First-principles data

Compound, Space group, Case, Functional, Result
triclinic ordered ReSe0.5S1.5, "P-1, No. 2", "temperature: 300, mass of: Se, mass: 127.6", "Boltzmann equation in r²SCAN+rVV10, with Se's mass set to 127.6", "average lattice thermal conductivity at 300 K (BTE, r2SCAN) with the atomic mass of one element changed 33.99 W/m·K; isotopically pure average lattice thermal conductivity at 300 K (r2SCAN, BTE, one element's mass changed) 34.84 W/m·K; r²SCAN BTE mode-averaged phonon linewidth normalized by frequency at 300 K with mass substitution on one element 0.32 %; off-diagonal share of the phonon thermal conductivity at 300 K from r2SCAN Boltzmann transport with one atomic species assigned a different mass 0.15 %; 4-phonon to total scattering rate ratio τ_4ph⁻¹/τ_tot⁻¹ for heat-carrying modes with one element's mass rescaled (phonon BTE, r2SCAN, 300 K) 1.5 %; Λ50 at 300 K (phonon BTE, r2SCAN, mass of one element changed) 209.4 nm"
monoclinic O11Te4Y2, "C2/c, No. 15", -, PBE0, calculated minimum direct energy gap 5.55 eV; calculated band gap with SOC 5.44 eV; density ρ 5.76 g/cc; ΔE vs. competing phases -3 meV per atom
Zn2TeSe, R3m, -, "HSE06+D3, of the electrons alone, at long wavelengths", linear birefringence 0.001; optical index n 2.598
orthorhombic Cu4Ge4Sr3, "Immm, No. 71", -, r2SCAN, min. mode Gruneisen parameter at Γ (wavenumbers over 50 cm⁻¹) 0.77; mode Grüneisen parameter of the highest-frequency zone-center phonon 1.98; dω/dP of the highest-frequency Γ-point mode 6.48 cm⁻¹ per GPa; highest Γ-point phonon frequency without LO–TO splitting 219 cm^-1; pressure derivative of the highest Raman-active phonon frequency 5.88 cm⁻¹ per GPa; hydrostatic bulk modulus 67 GPa